{"compound": "NaMoAl2F6", "space_group": "Fm-3m", "method": "SevenNet-0 (machine-learned potential)", "lowest Γ-point phonon frequency excluding acoustic modes (imaginary reported as negative) [cm-1]": -203.6}
{"compound": "Hf2Nb5", "space_group": "R-3m, #166", "method": "r²SCAN", "lowest Γ-point phonon frequency excluding acoustic modes (imaginary reported as negative) [cm-1]": 23.54}
{"compound": "MgTiCuZn", "space_group": "F-43m, #216", "system": "+1% isotropic strain within the (110) plane", "method": "r²SCAN", "lowest Γ-point phonon frequency excluding acoustic modes (imaginary reported as negative) [cm-1]": 117.2}
{"compound": "titanium monotelluride (TiTe)", "space_group": "I4_1md, #109", "method": "MACE-MPA-0 (machine-learned potential)", "lowest Γ-point phonon frequency excluding acoustic modes (imaginary reported as negative) [cm-1]": 103.0}
{"compound": "CsCdInBr2Cl4", "space_group": "C2, #5", "method": "r²SCAN", "lowest Γ-point phonon frequency excluding acoustic modes (imaginary reported as negative) [cm-1]": 36.99, "average electronic part of the relative permittivity": 2.727, "polarization-averaged long-wavelength refractive index": 1.651}
{"compound": "iodine bromide (IBr)", "space_group": "Cmcm, #63", "method": "rVV10", "remark": "doubtful: it relaxed to a cell whose proportions differ from the given one's by over 8%", "lowest Γ-point phonon frequency excluding acoustic modes (imaginary reported as negative) [cm-1]": 31.06}
{"compound": "Zn2GeTe4", "space_group": "I-42m, #121", "method": "r²SCAN", "lowest Γ-point phonon frequency excluding acoustic modes (imaginary reported as negative) [cm-1]": 57.26}
{"compound": "cubic Pt3Al", "system": "-3.6% isotropic strain within the (001) plane", "method": "r²SCAN", "lowest Γ-point phonon frequency excluding acoustic modes (imaginary reported as negative) [cm-1]": 97.79}
{"compound": "AgCu2AuSn2", "space_group": "I4mm", "method": "GGA-PBEsol", "lowest Γ-point phonon frequency excluding acoustic modes (imaginary reported as negative) [cm-1]": 47.95}
{"compound": "Ti4BO", "space_group": "P2/m, #10", "method": "GGA-PBEsol", "lowest Γ-point phonon frequency excluding acoustic modes (imaginary reported as negative) [cm-1]": 186.2}
{"compound": "L12 TaIr3", "system": "under 8 GPa pressure", "method": "rev-vdW-DF2", "lowest Γ-point phonon frequency excluding acoustic modes (imaginary reported as negative) [cm-1]": 134.4}
{"compound": "PbSnTe2", "space_group": "R3m, #160", "system": "-2.4% [1-100] uniaxial strain", "method": "LDA", "lowest Γ-point phonon frequency excluding acoustic modes (imaginary reported as negative) [cm-1]": 50.28}
{"compound": "Fe2CoSi", "space_group": "F-43m", "system": "on the lattice of Fe2CoGe", "method": "GGA-PBEsol", "lowest Γ-point phonon frequency excluding acoustic modes (imaginary reported as negative) [cm-1]": 236.8}
{"compound": "Pd9InSb2", "space_group": "P-3m1, #164", "system": "shear strain of +2.25% between the [0001] and [1-100] directions", "method": "SevenNet-0 (machine-learned potential)", "lowest Γ-point phonon frequency excluding acoustic modes (imaginary reported as negative) [cm-1]": 24.39}
{"compound": "ordered Al0.5In0.25Ga0.25", "space_group": "P4/mmm, #123", "method": "SG4", "lowest Γ-point phonon frequency excluding acoustic modes (imaginary reported as negative) [cm-1]": 48.56}
{"compound": "ScZn2SbO6", "space_group": "R3", "method": "r²SCAN", "lowest Γ-point phonon frequency excluding acoustic modes (imaginary reported as negative) [cm-1]": 101.8, "average electronic part of the relative permittivity": 4.224, "polarization-averaged long-wavelength refractive index": 2.055, "signed birefringence (n_ε − n_ω)": -0.032}
{"compound": "AuAgSb4", "space_group": "P2/m, #10", "method": "HSE", "lowest Γ-point phonon frequency excluding acoustic modes (imaginary reported as negative) [cm-1]": 51.70}
{"compound": "TaCuZn2", "space_group": "P4/mmm, #123", "method": "GGA-PBEsol", "lowest Γ-point phonon frequency excluding acoustic modes (imaginary reported as negative) [cm-1]": 112.8, "300 K lattice-scattering resistivity in the basal plane [uOhm cm]": 7.563, "phonon resistivity ρ_ph parallel to c at room temperature [uOhm cm]": 15.66, "total EPC strength λ": 0.289, "electronic mean free path at room temperature [nm]": 11.97}
{"compound": "AlHBr", "space_group": "Immm", "system": "on the lattice of TlHBr", "method": "r²SCAN", "lowest Γ-point phonon frequency excluding acoustic modes (imaginary reported as negative) [cm-1]": -108.9, "average electronic part of the relative permittivity": 3.933, "polarization-averaged long-wavelength refractive index": 1.983}
{"compound": "PbGe2Si5", "space_group": "I-42m", "method": "HSE", "lowest Γ-point phonon frequency excluding acoustic modes (imaginary reported as negative) [cm-1]": 80.62}
{"compound": "Na2LaBiS4", "space_group": "P2/m, #10", "method": "r²SCAN", "lowest Γ-point phonon frequency excluding acoustic modes (imaginary reported as negative) [cm-1]": 39.99, "average electronic part of the relative permittivity": 5.968, "polarization-averaged long-wavelength refractive index": 2.443}
{"compound": "MgCd4S2Te3", "space_group": "R3m, #160", "method": "GGA-PBEsol", "lowest Γ-point phonon frequency excluding acoustic modes (imaginary reported as negative) [cm-1]": 22.17, "isotropic average of the lattice thermal conductivity tensor at room temperature [W/(m·K)]": 3.089, "basal-plane (⊥ c) lattice thermal conductivity at room temperature [W/(m·K)]": 3.584, "lattice thermal conductivity (κ_xx + κ_yy + κ_zz)/3 at room temperature with one isotope per element [W/(m·K)]": 3.130}
{"compound": "barium peroxide (BaO2)", "space_group": "Cmcm, #63", "system": "-3.6% [010] uniaxial strain, lateral dimensions fixed", "method": "GAM", "remark": "doubtful: it relaxed to a cell whose proportions differ from the given one's by over 8%", "lowest Γ-point phonon frequency excluding acoustic modes (imaginary reported as negative) [cm-1]": 90.82, "average electronic part of the relative permittivity": 3.065, "polarization-averaged long-wavelength refractive index": 1.751, "lab value": "unstrained BaO2 (I4/mmm): refractive index = 1.775 (at 589 nm, middle principal value)"}
{"compound": "AgTeF6", "space_group": "Fm-3m, #225", "method": "PET-MAD-S 1.6 (machine-learned potential)", "lowest Γ-point phonon frequency excluding acoustic modes (imaginary reported as negative) [cm-1]": 35.47}
{"compound": "Cs4AgI3", "space_group": "Cmmm", "method": "r²SCAN", "lowest Γ-point phonon frequency excluding acoustic modes (imaginary reported as negative) [cm-1]": 18.51, "average electronic part of the relative permittivity": 2.977, "polarization-averaged long-wavelength refractive index": 1.726}
{"compound": "Cd2HgZn3S6", "space_group": "P3m1, #156", "system": "+2% isotropic strain within the (10-10) plane", "method": "GGA-PBEsol", "lowest Γ-point phonon frequency excluding acoustic modes (imaginary reported as negative) [cm-1]": 24.82}
{"compound": "Ir2InPb", "space_group": "P4/mmm, #123", "system": "in the Ir2InGa lattice", "method": "HSE", "lowest Γ-point phonon frequency excluding acoustic modes (imaginary reported as negative) [cm-1]": 99.37}
{"compound": "Ca4CdAs", "space_group": "P4/mmm", "method": "GGA-PBEsol", "lowest Γ-point phonon frequency excluding acoustic modes (imaginary reported as negative) [cm-1]": 61.08, "300 K lattice-scattering resistivity in the basal plane [uOhm cm]": 19.98, "phonon resistivity ρ_ph parallel to c at room temperature [uOhm cm]": 71.92, "total EPC strength λ": 0.160, "electronic mean free path at room temperature [nm]": 11.97}
{"compound": "YTiAl", "space_group": "P4/nmm, #129", "method": "HSE", "lowest Γ-point phonon frequency excluding acoustic modes (imaginary reported as negative) [cm-1]": 114.4}
{"compound": "Fe5Ni", "space_group": "P4/mmm, #123", "system": "+3% [001] uniaxial strain, lateral dimensions fixed", "method": "GGA-PBEsol", "remark": "not the ground state", "lowest Γ-point phonon frequency excluding acoustic modes (imaginary reported as negative) [cm-1]": 79.53}
{"compound": "Al2CS", "space_group": "P-4m2", "method": "GGA-PBEsol", "lowest Γ-point phonon frequency excluding acoustic modes (imaginary reported as negative) [cm-1]": 219.8, "average electronic part of the relative permittivity": 7.016, "polarization-averaged long-wavelength refractive index": 2.649}
{"compound": "SrPtP", "space_group": "P-6m2, #187", "method": "MACE-MPA-0 (machine-learned potential)", "lowest Γ-point phonon frequency excluding acoustic modes (imaginary reported as negative) [cm-1]": 97.86}